First-principles data

SiH2CH3 adsorbed on Si-terminated TaSi2(10-12) precovered with 9.2 Cl per nm² (1.53 nm² cell) was studied in rev-vdW-DF2 (remark: the surface itself rearranges; the layer rearranges into a higher form than its reference, and a lower one may exist; an adsorbed state may be short-lived; the layer has a lower arrangement that the search missed; may include a further rebuilding of the surface; the layer is metastable), where its d_min(Si_ads-Si_surf) equals 2.38 Å, its intramolecular C–H bond length of the adsorbed species equals 1.10 Å, its intramolecular C–Si bond length of the adsorbed species equals 1.87 Å and its intramolecular Si–H bond length of the adsorbed species equals 1.49 Å.